First-principles data

1. (11-20)-oriented F3 Na1 surface (space group R-3m, no. 166), 3.7 Å thick film: HLE17 theoretical minimum direct energy gap 3.060 eV